{"compound": "LiO2", "space_group": "P21212, No. 18", "system": "without spin polarization", "method": "r2SCAN+rVV10", "bulk elastic modulus [GPa]": 67}
{"compound": "K2PdAs2(100) surface", "space_group": "Cmcm, No. 63", "system": "atoms: as cut", "method": "DFT-r2SCAN", "semilocal ionisation potential IP = E_vac − EV [eV]": 3.79, "semilocal EA [eV]": 2.82}
{"compound": "PbTaO4", "space_group": "P2/c, No. 13", "method": "r2SCAN+rVV10", "average volume per atom [Å3/atom]": 13}
{"compound": "ordered Na0.5Li0.5BH4", "space_group": "P3m1, No. 156", "method": "DFT-HSE06", "calculated Eg^dir [eV]": 7.99, "volumetric mass density [g/cm3]": 0.95, "energy above the convex hull of competing phases [meV/atom]": 23}
{"compound": "MnNiAs", "space_group": "F-43m", "method": "DFT-r2SCAN", "volumetric mass density [g/cm3]": 7.10, "cohesion energy [eV per atom]": 4.00, "D(EF) [per eV per atom]": 0.29}
{"compound": "BaPbUO6", "space_group": "P4/nmm, No. 129", "method": "DFT-r2SCAN", "volumetric mass density [g/cm3]": 7.37, "energy above the convex hull of competing phases [meV/atom]": 82, "cohesion energy [eV per atom]": 5.58}
{"compound": "Ti4W3Os5Si6", "space_group": "C2, No. 5", "method": "DFT-PBE", "net magnetization [μ_B/atom]": 0.0}
{"compound": "Rb2TiNbSe6", "space_group": "Cm, No. 8", "method": "r2SCAN+rVV10", "Se p-orbital weight at the Fermi level EF [%]": 92}
{"compound": "Ra2FeTiO6", "space_group": "R-3m", "method": "DFT-r2SCAN", "E_form [eV per atom]": -2.8}
{"compound": "H30Si14C6O25", "space_group": "P321, No. 150", "method": "r2SCAN+rVV10", "average volume per atom [Å3/atom]": 12}
{"compound": "CaLu2O4", "space_group": "Fd-3m", "method": "DFT-PBEsol", "αK_T (PBEsol, 300 K) [MPa/K]": 2.51}
{"compound": "LiSr(O2)3", "space_group": "R-3", "method": "DFT-PBE", "net magnetization [μ_B/atom]": 0.4}